| formula | space group | theory | result |
|---|---|---|---|
| NpSi | Cmcm | r2SCAN | elastic constant (C11) 130 GPa; elastic constant (C12) 40.4 GPa; elastic constant (C13) 54.6 GPa; elastic constant (C22) 106 GPa; elastic constant (C23) 46.1 GPa; elastic constant (C33) 148 GPa |
| HgMoO$_4$ | C2/c | r2SCAN | elastic constant (C46) -10.7 GPa |
| C$_{10}$H$_{20}$MgO$_{12}$ | P$\bar{1}$ | r²SCAN+rVV10 | elastic constant (C24) -1.8 GPa; elastic constant (C25) 6.2 GPa; elastic constant (C26) -9.3 GPa; elastic constant (C34) -6.6 GPa; elastic constant (C35) 15.7 GPa; elastic constant (C36) -14.2 GPa |
| C$_{26}$H$_{26}$O$_8$ | P$\bar{1}$ | r²SCAN+rVV10 | elastic constant (C24) -2.8 GPa; elastic constant (C25) 0.7 GPa; elastic constant (C26) -5.6 GPa; elastic constant (C34) -0.4 GPa; elastic constant (C35) 2.1 GPa; elastic constant (C36) -4.1 GPa |
| Ba$_2$Fe$_2$O$_5$ | C2/c | r²SCAN+U | elastic constant (C44) 37.2 GPa; elastic constant (C55) 42.3 GPa; elastic constant (C66) 36.2 GPa; elastic constant (C15) -18.5 GPa; elastic constant (C25) -0.6 GPa; elastic constant (C35) -0.6 GPa |
| Y2Fe2Al2C | C2/m | r2SCAN | elastic constant (C11) 139 GPa; elastic constant (C12) 82.7 GPa; elastic constant (C13) 42.4 GPa; elastic constant (C22) 139 GPa; elastic constant (C23) 57.4 GPa; elastic constant (C33) 180 GPa |
| Ca3Tl5 | Cmcm | r2SCAN | elastic constant (C44) 7.0 GPa; elastic constant (C55) 18.6 GPa; elastic constant (C66) 21.1 GPa |
| TaCoB | Pmmn | r2SCAN | elastic constant (C44) 187 GPa; elastic constant (C55) 226 GPa; elastic constant (C66) 222 GPa |
| HfZrC | C2/m | r2SCAN | elastic constant (C46) -25.2 GPa |
| Co4Rh | I4/m | r2SCAN | elastic constant (C11) 349 GPa; elastic constant (C12) 124 GPa; elastic constant (C13) 171 GPa; elastic constant (C33) 288 GPa; elastic constant (C44) 150 GPa; elastic constant (C66) 82.4 GPa |
| Ir2Al9 | P21/c | r2SCAN | elastic constant (C44) 90.6 GPa; elastic constant (C55) 66.3 GPa; elastic constant (C66) 80.0 GPa; elastic constant (C15) -20.8 GPa; elastic constant (C25) 5.2 GPa; elastic constant (C35) -14.5 GPa |
| Cs$_2$Mn(SO$_4$)$_2$·6H$_2$O | P2$_1$/c | r²SCAN+U | elastic constant (C44) 8.5 GPa; elastic constant (C55) 12.5 GPa; elastic constant (C66) 5.1 GPa; elastic constant (C15) -5.9 GPa; elastic constant (C25) 0.3 GPa; elastic constant (C35) -4.1 GPa |
| TiSn$_2$O$_6$ | P4$_2$/mnm | r2SCAN | elastic constant (C11) 271 GPa; elastic constant (C12) 183 GPa; elastic constant (C13) 158 GPa; elastic constant (C33) 444 GPa; elastic constant (C44) 107 GPa; elastic constant (C66) 214 GPa |
| Zr$_7$Sn | Fm$\bar{3}$m | r2SCAN | elastic constant (C11) 120 GPa; elastic constant (C12) 86.1 GPa; elastic constant (C44) 62.0 GPa |
| Sr$_2$MgAs$_2$ | Ibam | r²SCAN+rVV10 | elastic constant (C44) 25.1 GPa; elastic constant (C55) 32.1 GPa; elastic constant (C66) 25.2 GPa |
| YRh$_5$SnP$_2$ | P4/mmm | r2SCAN | elastic constant (C11) 307 GPa; elastic constant (C12) 113 GPa; elastic constant (C13) 132 GPa; elastic constant (C33) 287 GPa; elastic constant (C44) 116 GPa; elastic constant (C66) 112 GPa |